V_Si at a 90° Shockley partial in elemental silicon (Fd-3m, no. 227) (Burgers vector 1/6⟨112⟩, line along ⟨110⟩, glide plane (111), core structure: glide set, with the double-period reconstruction, one defect per 15.4 Å of line) was studied in HSE06 on r2SCAN geometries (remark: the same calculation in r2SCAN missed its lab check), where its defect–dislocation binding energy at EF = EV + 0.09 eV, positive for attraction equals 2.10 eV and its defect–dislocation binding energy at EF = EV + 0.97 eV, positive for attraction equals 1.93 eV.
Cr on Ga's site at the As core of the 30° Shockley partial in GaAs (F-43m) (Burgers vector 1/6⟨112⟩, line along ⟨110⟩, glide plane (111), core structure: glide set, with its core atoms paired along the line, one defect per 16.0 Å of line) was studied in HSE06 on r2SCAN geometries (remark: the same calculation in r2SCAN missed its lab check in Si), where its binding energy to the dislocation in charge state 0 (positive = attractive) equals 0.71 eV.
H_i at the 30° Si-core Shockley partial in the basal plane of carborundum (P63mc, no. 186) (4H polytype, Burgers vector 1/3⟨1-100⟩, line along ⟨11-20⟩, glide plane (0001), core structure: glide set, with its core atoms paired along the line, one defect per 12.3 Å of line) was studied in HSE06 on r2SCAN geometries (remark: the same calculation in r2SCAN missed its lab check in Si), where its binding energy to the dislocation in charge state +1 (positive = attractive) equals 1.43 eV and its binding energy to the dislocation in charge state -1 (positive = attractive) equals 0.28 eV.